First-principles data

Calculations on ZrFe2CP (Cmcm) with DFT (r2SCAN) yield a DOS-weighted average of E − EF over occupied P 3p states of -5.53 eV. Calculations on GeTe (R-3m) with r²SCAN+rVV10 yield a DOS-weighted average of E − EF over occupied Te 5p states of -3.58 eV. With r²SCAN+rVV10, we obtain for Cs2MgInSb2 (Ibam) a DOS-weighted average of E − EF over occupied Sb 5s states of -9.42 eV, a number of 5p electrons per antimony atom in filled states of 4.3 and a DOS-weighted average of E − EF over occupied Sb 5p states of -2.55 eV. Calculations on Ag6ThBr12 (R-3) with r²SCAN+rVV10 yield a DOS-weighted average of E − EF over occupied Br 4p states of -2.56 eV. With r²SCAN+rVV10, we obtain for HgGeSe (P2_1/m) a DOS-weighted average of E − EF over occupied Se 4p states of -3.65 eV. Calculations on La4As2PS (P2/m) with r²SCAN+rVV10 yield a DOS-weighted average of E − EF over occupied As 4p states of -2.31 eV, a number of 3p electrons per phosphorus atom in filled states of 3.8, a DOS-weighted average of E − EF over occupied P 3p states of -2.44 eV, a number of 3p electrons per sulfur atom in filled states of 4.6 and a DOS-weighted average of E − EF over occupied S 3p states of -4.27 eV. With r²SCAN+rVV10, we obtain for In3SbS2 (Pmn2_1) a DOS-weighted average of E − EF over occupied Sb 5p states of -3.22 eV, a number of 3p electrons per sulfur atom in filled states of 4.6 and a DOS-weighted average of E − EF over occupied S 3p states of -3.84 eV. With DFT (r2SCAN), we obtain for NpPtPH (P3m1) a DOS-weighted average of E − EF over occupied P 3p states of -3.85 eV, a number of 1s electrons per hydrogen atom in filled states of 1.0 and a DOS-weighted average of E − EF over occupied H 1s states of -6.47 eV. Calculations on Cr2GeTe6 (P-31m) with r²SCAN+rVV10 yield a DOS-weighted average of E − EF over occupied Te 5s states of -11.11 eV, a number of 5p electrons per tellurium atom in filled states of 4.2 and a DOS-weighted average of E − EF over occupied Te 5p states of -2.72 eV. With r²SCAN+rVV10, we obtain for La4RhAsTe2 (P2/m) a DOS-weighted average of E − EF over occupied As 4s states of -10.52 eV, a number of 4p electrons per arsenic atom in filled states of 3.8, a DOS-weighted average of E − EF over occupied As 4p states of -2.53 eV, a number of 5s electrons per tellurium atom in filled states of 1.6, a DOS-weighted average of E − EF over occupied Te 5s states of -11.72 eV and a number of 5p electrons per tellurium atom in filled states of 4.5. Calculations on LaSnSb2 (P4/mmm) with r²SCAN+rVV10 yield a DOS-weighted average of E − EF over occupied Sn 5p states of -2.99 eV, a number of 5s electrons per antimony atom in filled states of 1.7, a DOS-weighted average of E − EF over occupied Sb 5s states of -9.11 eV, a number of 5p electrons per antimony atom in filled states of 3.2 and a DOS-weighted average of E − EF over occupied Sb 5p states of -2.67 eV. Calculations on Th7Te12 (P-6) with r²SCAN+rVV10 yield a DOS-weighted average of E − EF over occupied Te 5p states of -3.72 eV. With r²SCAN+rVV10, we obtain for UTe4Cl6 (C2/m) a DOS-weighted average of E − EF over occupied Te 5p states of -3.23 eV, a number of 3p electrons per chlorine atom in filled states of 5.4 and a DOS-weighted average of E − EF over occupied Cl 3p states of -3.21 eV. With r²SCAN+rVV10, we obtain for Ba2Al2Bi3 (C2/m) a DOS-weighted average of E − EF over occupied Bi 6p states of -2.44 eV. Calculations on Sn5Te4Se (I4/mmm) with r²SCAN+rVV10 yield a DOS-weighted average of E − EF over occupied Te 5p states of -3.32 eV, a number of 4p electrons per selenium atom in filled states of 4.5 and a DOS-weighted average of E − EF over occupied Se 4p states of -3.42 eV. Calculations on Y5AsS4 (Immm) with DFT (r2SCAN) yield a DOS-weighted average of E − EF over occupied S 3p states of -5.52 eV. Calculations on CuInTiSe3 (Cmcm) with DFT (r2SCAN) yield a DOS-weighted average of E − EF over occupied Ti 3d states of -2.93 eV, a number of 4p electrons per selenium atom in filled states of 4.6 and a DOS-weighted average of E − EF over occupied Se 4p states of -3.61 eV. Calculations on FeNb4V3Se20 (Pm) with r²SCAN+rVV10 yield a DOS-weighted average of E − EF over occupied Se 4p states of -3.54 eV. With r²SCAN+rVV10, we obtain for Nd3MnBi5 (P63/mcm) a DOS-weighted average of E − EF over occupied Bi 6p states of -2.46 eV. With r²SCAN+rVV10, we obtain for SrLa4As5 (Immm) a DOS-weighted average of E − EF over occupied As 4p states of -1.08 eV. With DFT (r2SCAN), we obtain for La2ScS3 (P-3m1) a DOS-weighted average of E − EF over occupied S 3p states of -4.87 eV. Calculations on LaCoRhAs2 (P4/nmm) with DFT (r2SCAN) yield a DOS-weighted average of E − EF over occupied Rh 4d states of -2.77 eV, a number of 4s electrons per arsenic atom in filled states of 1.5, a DOS-weighted average of E − EF over occupied As 4s states of -11.73 eV, a number of 4p electrons per arsenic atom in filled states of 3.5 and a DOS-weighted average of E − EF over occupied As 4p states of -4.14 eV. With r²SCAN+rVV10, we obtain for AsTeSe3 (P2_1/m) a DOS-weighted average of E − EF over occupied Te 5p states of -4.04 eV, a number of 4p electrons per selenium atom in filled states of 4.3 and a DOS-weighted average of E − EF over occupied Se 4p states of -3.04 eV. Calculations on Sc4AlC2Bi (P-6m2) with DFT (r2SCAN) yield a DOS-weighted average of E − EF over occupied Bi 6s states of -11.46 eV, a number of 6p electrons per bismuth atom in filled states of 3.6 and a DOS-weighted average of E − EF over occupied Bi 6p states of -3.26 eV.